Y2Zn6In (P-3m1) by r²SCAN -> states at the Fermi level 0.60 per eV per atom
intermetallic TiCoNiGa (F-43m) by r²SCAN -> states at the Fermi level 0.21 per eV per atom
Zr4PN2 (Cmcm) by r²SCAN -> states at the Fermi level 0.41 per eV per atom
Y3MnC3 (yttrium manganese carbide) (Cmcm) by r²SCAN -> states at the Fermi level 0.36 per eV per atom